Task: estimate the r2SCAN result for Cu₂PdSc₂ (P4/mbm, tetragonal).
Answer: computed band gap 0.0 eV

Q: What does r2SCAN give for GaLa₃Zn (Cmcm, orthorhombic)?
A: The resistivity times mean free path along worst axis is 48.5 ×10⁻¹⁶ Ω m² and the spin polarisation of current is 13 %.

Q: What does r²SCAN+rVV10 give for C₁₅H₁₀O₆Zn (P2/c, monoclinic)?
A: The hole mass (along b) is 4.3 m_e and the hole mass (along c) is 6.5 m_e.

Q: What does r2SCAN give for AcCuTh2N4 (Cmcm)?
A: The r2SCAN gap without the coupling is 1.21 eV.

Task: estimate the r2SCAN result for LaIrPdSn2 (P21/m).
Answer: width of hyperbolic range 0.00 eV and mean interband ε2 from 800 to 2500 nm 39

Task: estimate the r2SCAN result for YO(OH) (P21/m).
Answer: mean electron mass 0.52 electron masses

Task: estimate the r2SCAN result for F₆LaPd (P-1, triclinic).
Answer: elastic constant (C44) 54.6 GPa, elastic constant (C55) 39.1 GPa, elastic constant (C66) 29.7 GPa, elastic constant (C14) -23.5 GPa, elastic constant (C15) 11.5 GPa and elastic constant (C16) -7.1 GPa

Q: What does r2SCAN give for Co₂In₅Zn (P4₂/m, tetragonal)?
A: The mean Bader basin volume (Co) is 14.5 Å³, the mean Bader basin volume (Zn) is 16.6 Å³ and the mean Bader basin volume (In) is 22.2 Å³.